Simulation summary

r2SCAN meta-GGA predicts that Sr2Au3Ge [R-3m, no. 166] (+0.75% biaxial strain in the (0001) plane) (remark: without LO-TO splitting) has a highest zone-center phonon frequency of 144 cm⁻¹.
DFT-LDA predicts that Ga5P4As [Imm2, no. 44] (remark: doubtful) has a mean electron effective mass of 0.32 electron masses.
GGA-PBEsol predicts that geikielite (magnesium titanate) [R-3, no. 148] (-1.2% uniaxial strain along [1-100]) has an energy relative to the unstrained cell of 1.169 meV/atom and a uniaxial stress, positive in tension of -3.062 GPa.
vdW-DF-cx predicts that SrMgAg2Si2 [P-3m1, no. 164] has a density of states within about 0.2 eV of the Fermi level of 0.400 states/eV per atom.
DD-r²SCANH gives LiScAlBiO6 [R3, no. 146] (+3% uniaxial strain along [1-100]) a calculated band gap of 3.39 eV.
HSE06 hybrid DFT gives Cu2Ga [P-3m1, no. 164] a density of states within about 0.2 eV of the Fermi level of 0.176 states/eV per atom.
r2SCAN meta-GGA predicts that Al2PAs [Pmc2_1, no. 26] (at 4 GPa) (remark: without LO-TO splitting) has a highest zone-center phonon frequency of 454 cm⁻¹.
r²SCAN-L gives Co6N [P-31m, no. 162] a volume of 10.2 Å³ per atom.
GGA-PBEsol predicts that NaZn2GaO4 [I-42m, no. 121] has a mean electronic relative permittivity of 4.014 and a long-wavelength refractive index (mean over directions) of 2.004.
GGA-PBEsol gives Na2Fe2OS2 [I4/mmm, no. 139] a density of states within about 0.2 eV of the Fermi level of 0.674 states/eV per atom, a spin polarisation near the Fermi level of -40.43 %, a shear modulus (Hill average) of 31.47 GPa, a Young's modulus (Hill average) of 76.88 GPa, an elastic constant C11 of 116.0 GPa and an elastic constant C12 of 16.44 GPa.
r²SCAN+rVV10 gives Sn2NiF6 [P-3, no. 147] a lowest optical phonon at the zone centre (negative if imaginary) of 71.29 cm⁻¹.
AFQMC gives alpha-lithium gallate a cohesive energy of 4.768 eV/atom.
r2SCAN meta-GGA predicts that CaS3 [Aea2] (-2.25% biaxial strain in the (001) plane, other dimensions held) (remark: doubtful) has a mean electronic relative permittivity of 5.781 and a long-wavelength refractive index (mean over directions) of 2.404.
HSE06 hybrid DFT predicts that LuMoO4Br [P-1] (+1.6% uniaxial strain along [001]) has a lattice constant a of 5.953 Å, a lattice constant b of 6.549 Å, a lattice constant c of 7.054 Å, a density of 5.616 g/cm³, a mean distance to the nearest neighbour of 1.979 Å and a shortest distance from O to its first shell of neighbours of 1.738 Å.
DFT-LDA predicts that MgTiIrAl [F-43m] has a volume of 14.4 Å³ per atom.
SCAN predicts that Rb2Li2SnO4 [C2/m, no. 12] has a mean electron effective mass of 0.41 electron masses.